Calculated properties

MgCdS2 (P3m1)
functional: r2SCAN
remark: signs depend on the cell's orientation
piezoelectric strain constant d15: 11.5 pC/N
piezoelectric strain constant d22: -1.3 pC/N
piezoelectric strain constant d31: 4.9 pC/N
piezoelectric strain constant d33: -9.7 pC/N

ZnAlON (Pmc2$_{1}$)
functional: r2SCAN
remark: signs depend on the cell's orientation
piezoelectric strain constant d15: 5.2 pC/N
piezoelectric strain constant d24: 4.7 pC/N
piezoelectric strain constant d31: 3.2 pC/N
piezoelectric strain constant d32: 2.1 pC/N
piezoelectric strain constant d33: -3.0 pC/N

MgAl$_{2}$Te$_{2}$Se$_{2}$ (C2)
functional: r2SCAN+rVV10 and r2SCAN
remark: signs depend on the cell's orientation
piezoelectric strain constant d34: -3.7 pC/N
piezoelectric strain constant d36: 0.8 pC/N

AgZn3GaS5 (P1)
functional: r2SCAN
remark: signs depend on the cell's orientation
piezoelectric strain constant d11: -2.4 pC/N
piezoelectric strain constant d12: 1.6 pC/N
piezoelectric strain constant d13: 1.5 pC/N
piezoelectric strain constant d14: 0.0 pC/N
piezoelectric strain constant d15: -0.1 pC/N
piezoelectric strain constant d16: -0.1 pC/N

CoSbS (P2$_{1}$3)
functional: r2SCAN
remark: signs depend on the cell's orientation
piezoelectric strain constant d14: -1.2 pC/N

La3AsS6 (Cmc21)
functional: r2SCAN+rVV10 and r2SCAN
remark: signs depend on the cell's orientation
piezoelectric strain constant d15: -3.7 pC/N
piezoelectric strain constant d24: 0.1 pC/N
piezoelectric strain constant d31: -1.7 pC/N
piezoelectric strain constant d32: -3.3 pC/N
piezoelectric strain constant d33: 12.0 pC/N

KSnAs (P63mc)
functional: r2SCAN+rVV10 and r2SCAN
remark: signs depend on the cell's orientation
piezoelectric strain constant d15: -9.3 pC/N
piezoelectric strain constant d31: -2.0 pC/N
piezoelectric strain constant d33: -0.3 pC/N

Ba$_{2}$Ti$_{6}$O$_{11}$N$_{2}$ (Cm)
functional: r2SCAN
remark: signs depend on the cell's orientation
piezoelectric strain constant d11: 0.8 pC/N
piezoelectric strain constant d12: 0.3 pC/N
piezoelectric strain constant d13: -1.2 pC/N
piezoelectric strain constant d15: 3.6 pC/N
piezoelectric strain constant d24: 7.2 pC/N
piezoelectric strain constant d26: -0.3 pC/N

zinc-blende MgSe
functional: r2SCAN+rVV10 and r2SCAN
remark: signs depend on the cell's orientation
piezoelectric strain constant d14: 9.5 pC/N

MgZnF$_{4}$ (Pnc2)
functional: r2SCAN
remark: signs depend on the cell's orientation
piezoelectric strain constant d15: -1.8 pC/N
piezoelectric strain constant d24: 2.6 pC/N
piezoelectric strain constant d31: -0.9 pC/N
piezoelectric strain constant d32: 1.7 pC/N
piezoelectric strain constant d33: -0.9 pC/N

ZnAlAsSe (R3m)
functional: r2SCAN
remark: signs depend on the cell's orientation
piezoelectric strain constant d15: 1.3 pC/N
piezoelectric strain constant d22: 0.4 pC/N
piezoelectric strain constant d31: 0.5 pC/N
piezoelectric strain constant d33: 0.3 pC/N

La3AlTe6 (Cmc21)
functional: r2SCAN+rVV10 and r2SCAN
remark: signs depend on the cell's orientation
piezoelectric strain constant d15: 1.4 pC/N
piezoelectric strain constant d24: -2.5 pC/N
piezoelectric strain constant d31: -0.4 pC/N
piezoelectric strain constant d32: -1.4 pC/N
piezoelectric strain constant d33: 0.5 pC/N

Cu2CdSiSe3S (Cm)
functional: r2SCAN
remark: signs depend on the cell's orientation
piezoelectric strain constant d11: -0.1 pC/N
piezoelectric strain constant d12: 0.2 pC/N
piezoelectric strain constant d13: 0.2 pC/N
piezoelectric strain constant d15: -5.3 pC/N
piezoelectric strain constant d24: 6.5 pC/N
piezoelectric strain constant d26: 1.3 pC/N

Ag2HgSiTe3Se (Cm)
functional: r2SCAN+rVV10 and r2SCAN
remark: signs depend on the cell's orientation
piezoelectric strain constant d31: -6.5 pC/N
piezoelectric strain constant d32: -2.8 pC/N
piezoelectric strain constant d33: 8.8 pC/N
piezoelectric strain constant d35: -3.8 pC/N

Cu$_{4}$In$_{3}$AlSe$_{8}$ (P1)
functional: r2SCAN
remark: signs depend on the cell's orientation
piezoelectric strain constant d11: 0.0 pC/N
piezoelectric strain constant d12: -1.2 pC/N
piezoelectric strain constant d13: 1.1 pC/N
piezoelectric strain constant d14: -1.6 pC/N
piezoelectric strain constant d15: 0.1 pC/N
piezoelectric strain constant d16: -0.1 pC/N

Ca$_{4}$Al$_{3}$CrSiBO$_{14}$ (P1)
functional: r2SCAN+U and HSE06
remark: signs depend on the cell's orientation
piezoelectric strain constant d21: 0.9 pC/N
piezoelectric strain constant d22: -0.3 pC/N
piezoelectric strain constant d23: 1.1 pC/N
piezoelectric strain constant d24: 3.5 pC/N
piezoelectric strain constant d25: 10.2 pC/N
piezoelectric strain constant d26: -4.6 pC/N